First-principles data

Calculations on monoclinic Rb3NaAu2P2 in Pm with r²SCAN+rVV10 yield a hole mass along the b-axis of 1.9 m₀, a hole mass 15° off [101] of 2.5 m₀ and a hole mass 16° off [10−1] of 5.5 m₀.
With r²SCAN+rVV10, we obtain for orthorhombic Rb3Fe2Se4 in Pnma a largest sphere-integrated spin magnetisation of 3.47 Bohr magnetons and a min E(other magnetic orders) − min E(altermagnetic orders) of -5.7 meV per magnetic atom.
Calculations on tetragonal La2Pd4PtGe3 in P-4m2 with DFT (r2SCAN) yield an average Bader volume per La atom of 21.3 Å3, an average Bader volume per Pd atom of 19.7 Å3, an average Bader volume per Pt atom of 21.7 Å3 and an average Bader volume per Ge atom of 17.4 Å3.
With DFT (r2SCAN), we obtain for tetragonal Mg2AgSn in P4/mmm an atomic volume of 20.4 Å³/atom.
With DFT (r2SCAN), we obtain for orthorhombic Mg6AlBi in Amm2 a formation energy per atom of 0.01 eV atom⁻¹.
Calculations on orthorhombic ordered Mg0.4Zn0.6 in Cmce with DFT (r2SCAN) yield a closest Zn–Zn contact distance of 2.47 Å and a shortest Mg–Zn bond length of 2.80 Å.
With r²SCAN+rVV10, we obtain for monoclinic C12H14N2O8S2 in P2_1/c a n(C 2p) per atom summed over filled states of 2.9, a C 2p-band center vs. VBM (occupied states) of -4.79 eV, a n(H 1s) per atom summed over filled states of 0.7, a H 1s-band center vs. VBM (occupied states) of -5.53 eV, a n(O 2p) per atom summed over filled states of 4.7 and an O 2p-band center vs. VBM (occupied states) of -2.77 eV.
With DFT (r2SCAN), we obtain for Ca2Ag3Al5 in P-4m2 a width of the hyperbolic region of 0.00 eV and an average imaginary part of the interband relative permittivity (800–2500 nm) of 29.
With DFT (r2SCAN), we obtain for orthorhombic Ca2AuIn3 in Pmm2 a total DOS at the Fermi energy calculated with SOC of 0.31 per eV per atom.
Calculations on monoclinic C2H9Cl2N5 in P2_1/c with r²SCAN+rVV10 shifted to the HSE06 gap yield a n(589 nm) at 27° from c of 1.61, a refractive index nb at 589 nm of 1.79 and a refractive index for 589 nm light polarised at an angle of 34° to the a-axis of 1.81.
Calculations on SrPdAu11 in C2/m with DFT (r2SCAN) yield a color coordinate L* of 80, a CIE a* of 3, a CIE b* of 8 and a CIELAB chroma C* of 9.
Calculations on monoclinic CsRbTlBr3 in P2_1/m with r²SCAN+rVV10 yield an atomic volume of 40.9 Å³/atom.
Calculations on tetragonal MgRh2CuB in P4/mmm with DFT (r2SCAN) yield a density of electronic states at εF of 0.084 per eV per atom.
With r²SCAN+U, we obtain for tetragonal Y2MnO4(AsO4) in I-4m2 a n(As 4p) per atom summed over filled states of 1.2, an As 4p-band center vs. VBM (occupied states) of -5.38 eV, a n(O 2p) per atom summed over filled states of 4.9 and an O 2p-band center vs. VBM (occupied states) of -2.95 eV.
With r²SCAN+rVV10, we obtain for monoclinic C12H16Cl2CuN8 in C2/c a site-projected magnetic moment of Cu of 0.67 Bohr magnetons.
Calculations on monoclinic CsInIBr in Pm with r²SCAN+rVV10 yield an E_above_hull of 83 meV atom⁻¹, a cohesion energy of 2.80 eV atom⁻¹, a crystallographic density Dx of 4.39 g/cm3 and a formation enthalpy with spin-orbit coupling of -1.199 eV atom⁻¹.
With DFT (r2SCAN), we obtain for orthorhombic TiNb5Mn6 in Immm a real part of the dielectric constant at a wavelength of 633 nm of 21 and an Im(ε) at 633 nm of 46.
Calculations on tetragonal La6CoNiSn2 in I4/mmm with DFT (r2SCAN) yield a theoretical bandgap energy of 0.00 eV.
Calculations on rhombohedral Ca3Rh8In in R3m with DFT (r2SCAN) yield a reflectivity (450 nm) of 64 %, a reflectivity (550 nm) of 66 %, a reflectivity (633 nm) of 69 % and a reflectivity (650 nm) of 69 %.
Calculations on monoclinic C8H22I6N2Sn2 in C2/c with r²SCAN+rVV10 yield a formation energy per atom of -0.31 eV atom⁻¹.
With hybrid DFT (HSE06), we obtain for triclinic C13H10Ag3As2NO5 in P-1 a theoretical direct band gap of 3.53 eV and a theoretical Eg^SOC of 3.51 eV.
Calculations on rhombohedral MnPd4Cu2Te in R-3m with DFT (r2SCAN) yield a total DOS at the Fermi energy calculated with SOC of 0.35 per eV per atom.
With DFT (r2SCAN), we obtain for rhombohedral Rb2Ti(IO3)6 in R-3 a Ti quadrupolar coupling constant CQ (absolute value) of 1.11 MHz, a frequency of the uppermost Ti NQR line of 0.237 MHz, a main component Vzz of the EFG tensor at I of -56.5 ×10²¹ V/m², an I-site field-gradient asymmetry parameter of 0.37, an I quadrupolar coupling constant CQ (absolute value) of 940 MHz and a frequency of the uppermost I NQR line of 275 MHz.
Calculations on orthorhombic Ca2Pt2Ga in Immm with DFT (r2SCAN) yield an abs. cross section per particle volume (small sphere in water, 400–700 nm) of 24 μm²/μm³ and an abs. cross section per particle volume (small sphere in water, 700–1350 nm) of 9.0 μm²/μm³.
With r²SCAN+rVV10, we obtain for tetragonal Ga(NO2)(NO3)4 in I-4 a shortest N–O bond length of 1.12 Å and a shortest Ga–O bond length of 1.88 Å.
Calculations on Ti2SeS3 in R-3m with r²SCAN+rVV10 yield an abs. cross section per particle volume (small sphere in water, 400–700 nm) of 15 μm²/μm³ and an abs. cross section per particle volume (small sphere in water, 700–1350 nm) of 3.2 μm²/μm³.
Calculations on triclinic C28H26N4O6 in P-1 with r²SCAN+rVV10 yield a theoretical direct band gap of 3.00 eV.
Calculations on tetragonal Ho2Cu2In in P4/mbm with DFT (r2SCAN) yield a maximum ρλ over the transport axes of 17.9 ×10⁻¹⁶ Ω m².
With DFT (r2SCAN), we obtain for V6GaAs in Pm-3 a real part of the dielectric constant at a wavelength of 633 nm of 1.4 and an Im(ε) at 633 nm of 32.
Calculations on orthorhombic Sr2RhPdSn4 in Amm2 with DFT (r2SCAN) yield a main component Vzz of the EFG tensor at Rh of -3.58 ×10²¹ V/m², a Rh-site field-gradient asymmetry parameter of 0.03, a main component Vzz of the EFG tensor at Pd of -2.64 ×10²¹ V/m², a Pd-site field-gradient asymmetry parameter of 0.37, a Pd quadrupolar coupling constant CQ (absolute value) of 42.2 MHz and a frequency of the uppermost Pd NQR line of 12.3 MHz.
With r²SCAN+rVV10, we obtain for RbInPaCl6 in P-31c a n(Rb 4p) per atom summed over filled states of 6.0, a Rb 4p-band center vs. VBM (occupied states) of -11.33 eV, a n(In 5s) per atom summed over filled states of 1.9, an In 5s-band center vs. VBM (occupied states) of -3.47 eV, a n(In 5p) per atom summed over filled states of 0.7 and a n(Pa 6d) per atom summed over filled states of 2.1.
Calculations on monoclinic RhSbP in P2_1/c with DFT (r2SCAN) yield a main component Vzz of the EFG tensor at Rh of -6.02 ×10²¹ V/m², a Rh-site field-gradient asymmetry parameter of 0.83, a main component Vzz of the EFG tensor at Sb of -9.83 ×10²¹ V/m², a Sb-site field-gradient asymmetry parameter of 0.97, a Sb quadrupolar coupling constant CQ (absolute value) of 129 MHz and a frequency of the uppermost Sb NQR line of 34.3 MHz.